First-principles data

Q: What does r2SCAN meta-GGA give for the (010) surface of lanthanum tantalate (LaTaO$_4$) in C2/c, #15 (against: GaN)?
A: The semilocal ionisation energy is 7.15 eV and the semilocal electron affinity is 2.52 eV.

Q: What does r2SCAN+U give for SrBi2O4 in C2/m?
A: The density is 6.71 g/cm³ and the energy above competing phases is 44 meV/atom.

Q: What does HSE06 hybrid DFT give for scandium molybdate (Sc$_2$Mo$_3$O$_{12}$) in Ia$\bar{3}$d, #230?
A: The theoretical least direct gap is 5.11 eV and the theoretical band gap with spin-orbit coupling is 5.05 eV.

In experiments on CuInTe2 (I-42d), the band gap is 0.96 eV (chalcopyrite, 300 K).
Q: What does HSE06 hybrid DFT give for CuInTe2 in I-42d?
A: The theoretical band gap is 1.02 eV.

Task: estimate the r2SCAN+rVV10 result for CsAcO$_2$ in P4/nmm, #129.
Answer: net moment 0.00 μB/atom

Task: estimate the r2SCAN meta-GGA result for Ba$_3$HfO$_5$ in Amm2, #38.
Answer: volume 18.0 Å³/atom

Q: What does r2SCAN meta-GGA give for Sr2Sc3Ge4 in Pnma?
A: The volume is 23.3 Å³/atom.

Q: What does r2SCAN+rVV10 give for the (110) surface of Al$_4$GeSb$_2$Te in I$\bar{4}$2m, #121?
A: The surface energy is 0.78 J/m2.

Task: estimate the r2SCAN+rVV10 result for SrY$_2$Te$_4$ in R$\bar{3}$m, #166.
Answer: density 5.22 g/cm³, energy above competing phases 65 meV/atom and cohesive energy 4.67 eV/atom

Measurements on BaGe2 (orthorhombic, Pnma) find a band gap of 1.0 eV.
Q: What does DFT (PBEsol) give for barium digermanide (BaGe$_2$) in P4$_3$32, #212?
A: The theoretical band gap is 0.10 eV.

Q: What does r2SCAN meta-GGA give for Au$_2$Al$_3$Ge in Pn$\bar{3}$m, #224?
A: The bulk modulus is 109 GPa.

Task: estimate the r2SCAN meta-GGA result for SrHg$_3$Ti$_4$O$_{12}$ in Im$\bar{3}$, #204.
Answer: theoretical band gap 2.04 eV